Computed values

When trigonal Fe₉Al₂Zn (space group P3̄m1) is calculated with LDA (VWN), the net spin moment is 1.64 μ_B/atom.
We ran HSE03 on VCo (space group Pm-3m) (+1.5% uniaxial strain along [111]) and found that its net spin moment is 1.01 μ_B/atom.
When Fe2WCSn (space group P4/mmm) (+2% biaxial strain in the (001) plane) is calculated with DFT (PBEsol), the net spin moment is 0.72 μ_B/atom.
We ran r2SCAN+D3(BJ) on trigonal VPt₂Te₆ (space group P3̄m1) and found that its net spin moment is 0.20 μ_B/atom.
We ran DFT (r2SCAN) on CsGdO2 (space group P63/mmc) and found that its net spin moment is 1.75 μ_B/atom.
When tetragonal MnCoPd₂Cu₈ (space group I4mm) is calculated with DFT (PBEsol), the net spin moment is 0.44 μ_B/atom.
When WMn2Zn (space group P4/mmm) is calculated with DFT (LDA), the net spin moment is 0.41 μ_B/atom.
We ran MS0 on cubic ReNiSn (space group P4̄3m) (at 20 GPa) and found that its net spin moment is 0.10 μ_B/atom.
When cubic PuOs₂ (space group Fd3̄m) is calculated with DFT (r2SCAN) (remark: doubtful), the net spin moment is 1.34 μ_B/atom.
We ran PBEsol+U+SOC on tetragonal CsMnOSe (space group P4/nmm) (on the lattice of TlMnOSe) and found that its net spin moment is 1.00 μ_B/atom.
We ran DFT (PBEsol) on orthorhombic Eu₂BiSb₂ (space group Immm) (at 1 GPa) and found that its net spin moment is 2.72 μ_B/atom.
When tetragonal Fe₂Ru₉Cu (space group P4/mmm) is calculated with DFT (r2SCAN) (remark: doubtful), the net spin moment is 0.04 μ_B/atom.